At the HSE06 level, the monoclinic RhSi3P3 (101) surface (space group P2_1, no. 4) (Si termination above 2 P, from the bulk band edges) shows an ionization potential (IP) of 5.7 eV.
At the HSE06 level, the (100) surface of La3GaOS5 (space group Pnma) (ending in S over Ga, from the bulk band edges) shows an ionization potential (IP) of 6.5 eV.
According to HSE06, the double perovskite Ca2MnWO6 (001) surface (O termination above 2 Ca, from the bulk band edges) has an ionization potential (IP) of 4.2 eV.
According to r2SCAN, the pseudowollastonite-type SrSiO3 (110) surface (a half layer of Sr termination above O, from the bulk band edges) has an ionization potential (IP) of 6.1 eV.